First-principles data

Q: What does PBEsol give for GdYH2O4 (#6)?
A: The formation energy is -2.73 eV per atom.

Q: What does PET-MAD-S 1.6 (machine-learned potential) give for In2Ga3AlN6 (#156)?
A: The formation energy is -0.57 eV per atom.

Q: What does PW91 give for MgHgZn3S5 (R3m)?
A: The formation energy is -0.85 eV per atom.

Q: What does revPBE give for Ca2ZrSnO6 (#123)?
A: The formation energy is -2.48 eV per atom.

Q: What does LDA give for ZrCu2Hg (#225) (remark: doubtful: it includes the strain energy of another functional's geometry)?
A: The formation energy is -0.19 eV per atom.

Q: What does PET-OMat-S (machine-learned potential) give for In2Ga3Al3N8 (#6) (Pm ordering, 60% unlike pairs)?
A: The formation energy is -0.66 eV per atom.

Q: What does PBEsol give for TaV2MoO6 (#146) (remark: doubtful: it includes the strain energy of another functional's geometry)?
A: The formation energy is -2.22 eV per atom.

Task: estimate the MACE-MPA-0 (machine-learned potential) result for HgBiO2 (P21/m) (remark: doubtful: it includes the strain energy of another functional's geometry).
Answer: formation energy -0.85 eV per atom

Task: estimate the LAK result for PbSi5Ge6 (#8) (remark: doubtful: it includes the strain energy of another functional's geometry).
Answer: formation energy 0.13 eV per atom

Q: What does MACE-MPA-0 (machine-learned potential) give for ScPbSe2I (I-4m2)?
A: The formation energy is -1.01 eV per atom.

Q: What does r2SCAN give for ordered Hf0.75Zr0.25O2 (#115)?
A: The formation energy is -3.85 eV per atom.

Task: estimate the SevenNet-0 (machine-learned potential) result for PtPdNi2 (#12).
Answer: formation energy 0.00 eV per atom

Q: What does rev-vdW-DF2 give for Ge2ScSbTe5 (#8)?
A: The formation energy is -0.39 eV per atom.

Q: What does MACE-MPA-0 (machine-learned potential) give for TiGe (#166) (remark: doubtful: it includes the strain energy of another functional's geometry)?
A: The formation energy is 0.24 eV per atom.

Q: What does PBE give for CsCl-type CaHg (#221)?
A: The formation energy is -0.56 eV per atom.
In the lab, CaHg (Pm-3m) shows a formation enthalpy of -114 kJ/mol (298 K, Knudsen effusion mass spectrometry).

Task: estimate the LDA result for c-BN.
Answer: formation energy -1.61 eV per atom
In the lab, it shows a formation enthalpy of -266.8 kJ/mol (cubic (c-BN), 298 K, fluorine combustion calorimetry).

Task: estimate the PBEsol result for ordered GaAs0.2Sb0.8 (#44) (remark: doubtful: it includes the strain energy of another functional's geometry).
Answer: formation energy -0.13 eV per atom

Task: estimate the LDA result for Rb2VPAs (#71) (remark: doubtful: it includes the strain energy of another functional's geometry).
Answer: formation energy -0.18 eV per atom

Task: estimate the PBE+D3(BJ) result for InAuS (#67) (remark: doubtful: it relaxed to a cell whose proportions differ from the given one's by over 8%).
Answer: formation energy -0.02 eV per atom

Q: What does MACE-MPA-0 (machine-learned potential) give for Pb2CuZnO4 (#123)?
A: The formation energy is -0.99 eV per atom.

Task: estimate the PBE result for Ge3Hf3N8 (#174) (remark: doubtful: it includes the strain energy of another functional's geometry).
Answer: formation energy -0.68 eV per atom

Task: estimate the PBE result for NdV4Si12 (#204).
Answer: formation energy 0.36 eV per atom

Task: estimate the r2SCAN+D3(BJ) result for MgSnO2 (#99).
Answer: formation energy -1.96 eV per atom

Task: estimate the PW91 result for a freestanding sheet of TaMoS2Se2 (remark: doubtful: it includes the strain energy of another functional's geometry).
Answer: formation energy -0.86 eV per atom

Q: What does SevenNet-l3i5 (machine-learned potential) give for CaTaNb2O6 (#38)?
A: The formation energy is -2.23 eV per atom.

Task: estimate the PBE+D3(BJ) result for Ga5AlP4As2 (#8) (remark: doubtful: it includes the strain energy of another functional's geometry).
Answer: formation energy -0.38 eV per atom

Q: What does MACE-MPA-0 (machine-learned potential) give for MnHgSSe (#156)?
A: The formation energy is -0.31 eV per atom.

Task: estimate the revTPSS result for Pb2CdSn3Te6 (#123) (remark: doubtful: it includes the strain energy of another functional's geometry).
Answer: formation energy -0.32 eV per atom

Task: estimate the LDA result for RuNiGa2 (P4/mmm).
Answer: formation energy -0.40 eV per atom

Q: What does BLYP give for TaTi2NbO8 (Pmmm) (remark: doubtful: it includes the strain energy of another functional's geometry)?
A: The formation energy is -3.03 eV per atom.

Q: What does MACE-MPA-0 (machine-learned potential) give for CoNi (#227)?
A: The formation energy is 0.01 eV per atom.

Q: What does SevenNet-l3i5 (machine-learned potential) give for SrPbIr2O6 (#31)?
A: The formation energy is -1.16 eV per atom.